Computed values

- α-cristobalite SiO2(101) with 4.9 single silanols per nm², band of the Si-O stretch of OH bonded to Hf and Si (one mode per cell) at the reacting site before the step O-HfI3* + H2O → O-HfI2(OH)* + HI (earlier: HfI4 binds at O-H and loses I as HI), 1.6 nm² cell: r2SCAN+rVV10 (remark: not checked against measurements; less sure, as it couples to atoms that were held) IR intensity per cell with the field normal to the surface 43 km/mol